Within r²SCAN, Gd_C in 4H-SiC (Wyckoff 2a site, 4-fold coordinated by Si, mean neighbour distance 1.89 Å) is found to have a unpaired electrons outside 4f shells (charge +5) of 0.0, a unpaired electrons outside 4f shells (charge +4) of 1, a unpaired electrons outside 4f shells (charge +3) of 0.0, a unpaired electrons outside 4f shells (charge +2) of 1, a unpaired electrons outside 4f shells (charge +1) of 0.0 and a unpaired electrons outside 4f shells (charge 0) of 1. Gd_Si in diamond cubic Si was studied in r²SCAN, where its unpaired electrons outside 4f shells (charge +1) equals 0.0, its unpaired electrons outside 4f shells (charge 0) equals 1 and its unpaired electrons outside 4f shells (charge -1) equals 0.0.